| compound | space group | system | method | result |
|---|---|---|---|---|
| hexagonal Mg3Y3Pd2Au(10-10) slab | P-62m, No. 189 | film thickness 19.3 Å | r2SCAN+SOC | vacuum work function 3.2 eV |
| tetragonal SrPd2Au4 | I4/mmm, No. 139 | - | PBEsol | mean atomic volume 19 A^3/atom |
| monoclinic TiVO4(010) slab | P2_1/m, No. 11 | film thickness 11.0 Å | mBEEF | maximum local spin moment 1.773 μ_B |
| monoclinic CdBiS2Cl(100) slab | C2/m, No. 12 | film thickness 12.7 Å | PBEsol | surface energy 0.4 J/m2 |